With detailed balance with unit sticking on RPBE//rev-vdW-DF2, we obtain for AlH2(CH2CHCH2) on Al-terminated NiAl(100) (remark: the same calculation in rev-vdW-DF2 missed its lab check on binding energies; some starts fell apart, so it may be short-lived) a log10 of the desorption rate constant in s⁻¹ (200 °C) of -5.3, a log10 of the desorption rate constant in s⁻¹ (300 °C) of -1.0 and a log10 of the desorption rate constant in s⁻¹ (400 °C) of 1.9.

Calculations on H interstitial in 2:3:1 (In:Ga:Zn) amorphous In-Ga-Zn oxide (avg. over sites) with HSE06 (relaxed in HSE06) + transition-state theory with r²SCAN prefactors (remark: a learned potential made the glass; not checked against measurements; in r2SCAN it would probably ionise first at some sites) yield a log10 of the lowest-barrier hop's rate per second (charge -1, H moves among the metals, at 100 °C) of 1.0.

With r²SCAN, we obtain for polar Pca2₁ Hf0.5Zr0.5O2 with cation-site fractions of 6.25% Ba and 6.25% W (fully relaxed Hf14Zr14Ba2W2O64 supercell, one special quasi-random structure) (remark: not checked against measurements) a mean optical permittivity of 4.91.

With ωB97M-V/SMD//B3LYP-D4, we obtain for the third transition state in the aqueous cleavage of the Si-Sb bond of SiF3-SbH2 (a cluster model of antimony-doped silicon) by water (3 further explicit waters, in pure water, associative path; at this point: 3 H transfers) an intrinsic atomic orbital charge on the central Si of 2.10 e and an intrinsic atomic orbital charge on the leaving Sb of -0.27 e.

Calculations on solute V atoms in W2C [P-31m, no. 162] (Δμ_i ≤ 0 and vacancy E_f ≥ 0 as the only bounds on the rich limits, no limits from other compounds) with RPBE on r²SCAN geometries (remark: the same calculation in r2SCAN missed its lab check) yield an equilibrium activation energy of diffusion by W vacancies, from its most stable site (W-rich) of 3.94 eV and an equilibrium activation energy of diffusion by W vacancies, from its most stable site (C-rich) of 3.89 eV.

With ωB97X-D3(BJ), we obtain for the reactant complex (RC) of Ti(CH3CH(CH3)O)4 + CH3OH → Ti(CH3CH(CH3)O)3(CH3O) + CH3CH(CH3)OH, a gas-phase protolysis (singlet state) a Ti-O distance (bond that the reaction breaks) of 1.86 Å, a Ti-O Mayer bond order (bond that the reaction breaks) of 0.83, a H-O distance (bond that the reaction breaks) of 0.97 Å, a H-O Mayer bond order (bond that the reaction breaks) of 0.90, a Ti-O distance (bond that the reaction forms) of 2.41 Å and a Ti-O Mayer bond order (bond that the reaction forms) of 0.29.

With r²SCAN on r²SCAN+rVV10 geometries, we obtain for an N atom (bonded to 2 C and Hf; accepting an H bond from N; one of 4 alike) of intact adsorbed Hf(NMe2)4 on NH2-, OH- and NH-terminated amorphous Si2N2O (1.7, 3.4 and 3.4 per nm², respectively) (adsorbed at an areal density of 0.85/nm²) (remark: one small patch, and a learned potential made the glass; the surface is metastable, as it has a lower form) a Bader charge of N (ground state) of -1.29 e, a Bader charge of N (with the core hole, counting its charge) of -1.21 e, an adsorbate's gain of Bader electrons with the core hole (which overstates the charge transfer) of 0.11 and a range of the initial-state N 1s shifts over the like atoms (highest less lowest) of 0.46 eV.

With r²SCAN+rVV10, we obtain for the reaction As-As + H2 → As-H + H-As of one molecule with one As-As bond in amorphous As2Se3 (at one 2.54 Å bond picked for a low transition state, with the attacked As bonded to 2 Se and 1 As, and the leaving As to 2 Se and 1 As at angles of 84° and 99° to the bond) (remark: this method missed its lab check on reaction energies; a learned potential made the glass) a free energy of reaction (each gas at 1 bar, 25 °C) of 1.19 eV, a free energy of reaction (each gas at 1 bar, 400 °C) of 1.66 eV and a free energy of reaction (each gas at 1 bar, 900 °C) of 2.28 eV.